Task: estimate the LDA on r2SCAN+rVV10 geometries result for a vacuum-separated HfO<sub>2</sub> (101) slab containing 8 cation planes and constructed from the non-centrosymmetric orthorhombic structure (space group Pca2_1) (P ∥ c, 1 O²⁻ per 36 Å² moved from the −P face to the +P face) (remark: not checked against measurements; includes the effect of the field from its faces' net charge; the bare film is only metastable).
Answer: energy change from the bare film (per pair of charges put on the faces, negative if favorable) -0.480 eV

Task: estimate the one-shot HSE06 on r2SCAN+rVV10 orbitals and geometries result for a vacuum-separated ZrO<sub>2</sub> (101) slab containing 4 cation planes and constructed from the non-centrosymmetric orthorhombic structure (space group Pca2_1) (3 adsorbed H<sub>2</sub>O per face in a 37 Å² cell, negative face given 1 H⁺ taken from the positive face, polar direction c) (remark: not checked against measurements; the bare film is only metastable).
Answer: energy change from the bare film (per cell, taking up H2O, negative if favorable) -7.661 eV

Task: estimate the r2SCAN on r2SCAN+rVV10 geometries result for a vacuum-separated Hf<sub>0.5</sub>Zr<sub>0.5</sub>O<sub>2</sub> (011) slab containing 8 cation planes and constructed from the non-centrosymmetric orthorhombic structure (space group Pca2_1) ([001] polar axis, Hf and Zr on alternating atomic planes, adsorption of 4 H<sub>2</sub>O per face plus transfer of 1 H⁺ from the positive to the negative face in each 37 Å² cell) (remark: not checked against measurements; the bare film is only metastable).
Answer: energy change from the bare film (per cell, taking up H2O, negative if favorable) -10.436 eV

Task: estimate the PBEsol on r2SCAN+rVV10 geometries result for a free-standing 4-cation-layer (10-10) slab of hexagonal P-3m1 La<sub>2</sub>O<sub>3</sub> (indices based on a 3.9 × 3.9 × 6.1 Å unit cell, 2×1 supercell, coverage of 2 H<sub>2</sub>O per 48 Å² on each side) (remark: the same calculation in r2SCAN+rVV10 missed its lab check; the bare film is only metastable).
Answer: energy change from the bare film (per H2O taken up, negative if favorable) -2.030 eV